Substitutional In on the Ga site (InGa) (8-fold site) in orthorhombic Co5Ga3 in Cmmm (substitution level 1/12) was studied in MACE-MPA-0 (machine-learned potential), where its substitution energy E_sub equals 1.28 eV.

Substitutional Se on the S site (SeS) (site 1 of 3) in monoclinic K2Sn2S5 in C2/c (substitution level 1/20) was studied in HSE06 hybrid DFT, where its substitution energy E_sub equals 0.00 eV.

Within GGA-PBEsol, substitutional Se on the Br site (SeBr) in tetragonal LiBr in P4_2/mnm (substitution level 1/16) is found to have a substitution energy E_sub of 2.98 eV.

Within r2SCAN+rVV10, substitutional Ta on the Hf site (TaHf) in orthorhombic HfCrSi in Pnma (substitution level 1/8) is found to have a substitution energy E_sub of 0.49 eV.

Within GGA-PBEsol, substitutional P on the Bi site (PBi) in rhombohedral SrPd2Bi in R-3m (substitution level 1/8) is found to have a substitution energy E_sub of -0.14 eV.

Substitutional Ru on the Ir site (RuIr) in cubic MgTaIrZn in F-43m (substitution level 1/8) was studied in GGA-PBEsol, where its substitution energy E_sub equals 0.89 eV.

Substitutional In on the Sn site (InSn) (next to 5 S and 1 Te) in monoclinic Sn4S6SeTe in Cm (substitution level 1/8) was studied in HSE06 hybrid DFT (remark: doubtful: it includes the strain energy of another functional's geometry), where its substitution energy E_sub equals 0.36 eV.

Within optPBE-vdW, Ca substituting for Sr in SrGeOSe2 in P212121 (1 in 8) (remark: doubtful: it includes the strain energy of another functional's geometry) is found to have a substitution energy E_sub of 0.32 eV.